Task: estimate the HSE03 result for a sheet of 1T-SnSe2 (layer count 4).
Answer: calculated band gap Eg 1.02 eV
Experimentally, SnSe2 (P-3m1) has a band gap of 1.03 eV (n-type).

Task: estimate the DFT-PBEsol result for a neutral Zn vacancy (site 2 of 2) in MgZn4O5 (Imm2) (30-atom cell, from the pure elements).
Answer: formation enthalpy 5.63 eV